DFT results

clean Si0.75Ge0.25(001)-2×1, band of the antisymmetric Si-H stretch of SiH2 bonded to Si (one mode per cell) at the reacting site after the step Si2H6(g) → Si2H5* + H* (at the two atoms of one dimer (bare Si and bare Si)), 2.4 nm² cell by DFT-PBEsol (remark: the product may have lower forms) => vibrational frequency in the harmonic approximation 2133 cm^-1
β-Si3N4, complex of a phosphorus-for-silicon substitution and an interstitial hydrogen atom (P_Si–H_i), charge 0, Cs symmetry, local vibrational mode: the highest of 3, mainly a stretch of N-H by HSE06 at r2SCAN's lattice => vibrational frequency in the harmonic approximation 3669 cm^-1
o-HfO2 (No. 29), complex of a nitrogen-for-oxygen substitution and an interstitial hydrogen atom (N_O–H_i), charge -2, at a 4-fold site of O, C1 symmetry, local vibrational mode: the highest of 3 by DFT-r2SCAN => vibrational frequency in the harmonic approximation 1553 cm^-1, ω_harm (defect H → D) 1110 cm^-1
hydroxylated α-Al2O3(0001) (15.3 bridging OH/nm²), band of the O-H stretch of OH bonded to two Al (the higher in wavenumber of 2 such; 2 modes per cell) at the reacting site before the step O-H* + O-HfCl3* → (O)2HfCl2* + HCl (earlier: HfCl4 binds at O-H and loses Cl as HCl), 1.4 nm² cell by DFT-PBEsol (remark: such values missed their lab check in r2SCAN+rVV10) => intensity-weighted mean harmonic frequency 3756 cm^-1
HfSiO4 (No. 141), boron-for-silicon substitution (B_Si), charge -1, D2d symmetry, local vibrational mode: the 2nd highest of 3, 2-fold degenerate, in a phonon gap by DFT-r2SCAN (remark: its lab check passed, but had no case like this) => vibrational frequency in the harmonic approximation 784 cm^-1, harmonic vibrational frequency with the defect's ¹¹B replaced by ¹⁰B 811 cm^-1
4H-SiC (P63mc), interstitial C next to interstitial N, 4H polytype, charge -1, C1 symmetry, local vibrational mode: the 5th highest of 7 by DFT-r2SCAN (remark: may lie within the host's longitudinal optical band) => vibrational frequency in the harmonic approximation 978 cm^-1, harmonic LVM frequency (defect nitrogen as ¹⁵N instead of ¹⁴N) 973 cm^-1, vibrational frequency in the harmonic approximation with the defect's C labelled as ¹³C rather than ¹²C 976 cm^-1
monoclinic Ga2O3, complex of a carbon-for-oxygen substitution and a gallium self-interstitial (C_O–Ga_i), charge +1, at a 3-fold site of O and a 4-fold site of Ga, C1 but nearly Cs symmetry, local vibrational mode: the only one by RPBE at r2SCAN's lattice (remark: its lab check passed, but had no case like this) => vibrational frequency in the harmonic approximation 928 cm^-1
bixbyite In2O3, oxygen self-interstitial (O_i), charge +1, C1 symmetry, local vibrational mode: the only one, mainly a stretch of O-O by RPBE at r2SCAN's lattice (remark: its lab check passed, but had no case like this) => vibrational frequency in the harmonic approximation 973 cm^-1
gaseous NbI3⁻, quartet, anion of: niobium triiodide by ωB97X-D3(BJ) => harmonic frequency ω_1 (of 6 modes, lowest first) 34 cm^-1, harmonic frequency ω_2 (of 6 modes, lowest first) 35 cm^-1, harmonic frequency ω_3 (of 6 modes, lowest first) 45 cm^-1, harmonic frequency ω_4 (of 6 modes, lowest first) 146 cm^-1, harmonic frequency ω_5 (of 6 modes, lowest first) 239 cm^-1, harmonic frequency ω_6 (of 6 modes, lowest first) 239 cm^-1
diamond cubic Si, complex of a substitutional germanium dopant and an interstitial nitrogen atom (Ge_Si–N_i), charge -1, C1 symmetry, local vibrational mode: the 2nd highest of 2 by PBEsol at r2SCAN's lattice => harmonic vibrational frequency (64-site supercell, single k-point) 667 cm^-1
α-cristobalite SiO2(101) slab bearing 4.9 single silanols (≡Si-OH) per square nanometer of surface, loss peak (mostly the O-H stretch of OH bonded to Si) in the infrared difference spectrum (after less before, reacting groups only, field normal to the surface, 20 cm-1 line width) of the step O-H* + GaMe3 → O-GaMe2* + CH4, 1.6 nm² cell by r2SCAN+rVV10 (remark: such values missed their lab check in r2SCAN+rVV10; the product may have lower forms) => vibrational frequency in the harmonic approximation 3773 cm^-1
OH/H2O-terminated AlN(0001) (3:1 ratio, all surface Al atoms capped), band of the O-H stretch of hydrogen-bonded OH2 bonded to Al (the 2nd highest in wavenumber of 6 such; one mode per cell), 1.0 nm² cell by r2SCAN+rVV10 (remark: the slab has an unscreened polarization field; noisy force constants) => vibrational frequency in the harmonic approximation 3060 cm^-1, harmonic frequency with H replaced by D 2233 cm^-1
gaseous RuCl(OH), name: chloro(hydroxo)ruthenium by ωB97X-D3(BJ) => harmonic frequency ω_1 (of 6 modes, lowest first) 93 cm^-1, harmonic frequency ω_2 (of 6 modes, lowest first) 107 cm^-1, harmonic frequency ω_3 (of 6 modes, lowest first) 387 cm^-1, harmonic frequency ω_4 (of 6 modes, lowest first) 493 cm^-1, harmonic frequency ω_5 (of 6 modes, lowest first) 673 cm^-1, harmonic frequency ω_6 (of 6 modes, lowest first) 3927 cm^-1
otherwise hydrogen-passivated Si0.5Ge0.5(001)-2×1 surface, band of the umbrella of SiH3 bonded to Si (2 modes per cell) at the reacting site after the step Si2H6(g) → SiH3* + SiH3* (at the two atoms of one dimer (bare Si and bare Si)), 2.5 nm² cell by r2SCAN+rVV10 (remark: the product may have lower forms) => intensity-weighted mean harmonic frequency 856 cm^-1, harmonic frequency with H replaced by D 638 cm^-1
H-covered Ge(001)-2×1, with its top layer of Si, band of the scissor of SiH2 bonded to two Ge (2 modes per cell) at the reacting site before the step H* + H* → H2(g) (with both atoms from the first of two neighbouring top atoms that aren't dimerised (SiH-H and SiH-H); each site atom also has an outer H), 2.6 nm² cell by DFT-PBEsol => intensity-weighted mean harmonic frequency 854 cm^-1
gaseous Co(O)H, name: hydridooxocobalt by ωB97X-D3(BJ) => harmonic frequency ω_1 (of 4 modes, lowest first) 97 cm^-1, harmonic frequency ω_2 (of 4 modes, lowest first) 105 cm^-1, harmonic frequency ω_3 (of 4 modes, lowest first) 839 cm^-1, harmonic frequency ω_4 (of 4 modes, lowest first) 1801 cm^-1
rutile TiO2 (No. 136), complex of the oxygen vacancy and an interstitial hydrogen atom (V_O–H_i), charge +1, C2v symmetry, local vibrational mode: the highest of 2 by HSE06 at r2SCAN's lattice (remark: the perfect host has unstable modes in r2SCAN; the H fills the vacancy) => harmonic vibrational frequency (78-site supercell, single k-point) 1138 cm^-1
gaseous AsCl3, name: arsenic trichloride by ωB97X-D3(BJ) => harmonic frequency ω_1 (of 6 modes, lowest first) 157 cm^-1, harmonic frequency ω_2 (of 6 modes, lowest first) 158 cm^-1, harmonic frequency ω_3 (of 6 modes, lowest first) 202 cm^-1, harmonic frequency ω_4 (of 6 modes, lowest first) 416 cm^-1, harmonic frequency ω_5 (of 6 modes, lowest first) 416 cm^-1, harmonic frequency ω_6 (of 6 modes, lowest first) 442 cm^-1
clean AlAs(110), band of the umbrella of CH3 bonded to C (3 modes per cell) at the reacting site after the step AsH2C(CH3)3(g) → AsHC(CH3)3* + H* (at two bonded surface atoms (bare Al and bare As)), 1.4 nm² cell by rev-vdW-DF2 (remark: the product may have lower forms) => intensity-weighted mean harmonic frequency 1345 cm^-1
InGaZnO4 (No. 10), complex of a lithium-for-zinc substitution and a nitrogen-for-oxygen substitution (Li_Zn–N_O), Ga and Zn ordered in rows, charge +3, C1 symmetry, local vibrational mode: the 2nd highest of 3 found about its light atoms, an asymmetric O-N-O stretch by RPBE at r2SCAN's lattice (remark: its lab check passed, but had no case like this; further local modes may be missing) => vibrational frequency in the harmonic approximation 840 cm^-1
zinc-blende InP (F-43m), C on P's site next to interstitial H, charge 0, C3v symmetry, local vibrational mode: the 2nd highest of 4, a bend or wag of H across its bond to C, 2-fold degenerate by PBEsol at r2SCAN's lattice => harmonic vibrational frequency (64-site supercell, single k-point) 681 cm^-1
hydroxylated (10-10) surface of wurtzite ZnO (3.0 terminal OH/nm², 3.0 bridging OH/nm², 3.0 H2O/nm²), band of the bend of OH bonded to Zn (mixed with the torsion of OH2 bonded to Zn; 4 modes per cell), 1.3 nm² cell by DFT-PBEsol (remark: such values missed their lab check in r2SCAN+rVV10) => intensity-weighted mean harmonic frequency 710 cm^-1